Crystal	Symmetry	Case	Functional	Surface energy per unit area [J m-2]
Fe2GeSi	P4/mmm	(001) surface, no spin	r²SCAN	1.36